Simulation summary

At the PBEsol level, an orthorhombic RbKPt$_2$O$_4$(010) slab in Amm2 (11.8 Å film) shows a surface energy γ of 0.17 J m-2.
At the PBEsol level, the (110) surface of Mg2TiAu3 in P4/mmm (4.5 Å film) shows a magnetic moment of 0.16 Bohr magnetons per atom.
According to OFR2, niobium-site tungsten in hexagonal NbGe$_2$ in P6$_4$22 (1 in 9) has a N(E) within ~0.4 eV of E$_F$ of 0.349 states/eV per atom.
At the SevenNet-0+D3(BJ) (machine-learned potential) level, trigonal Ba$_2$Al$_3$GaO$_8$ in P3 (remark: doubtful: the cell and its end members may not have kept one structure) shows an E$_{mix}$ (ref. BaAl$_2$O$_4$ and BaGa$_2$O$_4$, both P6322) of 1.461 meV atom⁻¹.
According to HSE06, rhombohedral Ta$_4$CoIr$_3$Ge$_4$ in R3m (remark: doubtful: it includes the strain energy of another functional's geometry) has an enthalpy of formation of -0.34 eV atom⁻¹.
At the HSE06 level, stannite Cu$_2$HgSiTe$_4$ shows a calculated direct gap E$_g$,dir of 0.868 eV.
At the rev-vdW-DF2 level, trigonal Hf$_2$SeTe$_3$ in P$\bar{3}$m1 shows a G$_{VRH}$ of 20.12 GPa, a polycrystalline Young's modulus (Hill) of 48.11 GPa, a second-order elastic constant C$_{11}$ of 84.51 GPa, a second-order elastic constant C$_{12}$ of 15.69 GPa, a second-order elastic constant C$_{13}$ of 8.32 GPa and a second-order elastic constant C$_{33}$ of 31.48 GPa.
According to r2SCAN, platinum-site nickel (site 1 of 5) in tetragonal WPt$_{14}$Pd in P4/mmm (1 in 28) has a length of lattice vector a of 5.568 angstrom, a c-axis lattice parameter of 7.811 angstrom, an average nearest-neighbor distance at the 12-coordinate dopant site of 2.752 angstrom and a volumetric strain based on volume per atom of -0.698 %.
At the LDA level, a neutral copper monovacancy (6-fold site) in cubic CaCu$_7$O$_{12}$ in Im$\bar{3}$ (40-atom cell, from the pure elements) (remark: doubtful: it includes the strain energy of another functional's geometry) shows an E$_{form}$ of 4.52 eV.
At the r2SCAN+SOC level, a neutral Cu vacancy in MgZr4Cu in P4/mmm (24-atom cell, from the pure elements) shows an E$_{form}$ of 1.05 eV.
At the HSE06 level, tetragonal CdHg$_4$Te$_5$ in I$\bar{4}$ shows a calculated largest gap near E$_F$ of 0.212 eV and a calculated energy gap between occupied and unoccupied states of 0.212 eV. When Hg0.8Cd0.2Te (alloy, F-43m) is measured, the band gap is 0.16 eV (298 K, optical absorption).
At the LDA level, a nanosheet of rhombohedral ZrSeHI in R3m (2 layers) (remark: doubtful) shows an E$_{vac}$ − E$_{VBM}$ of 2.95 eV.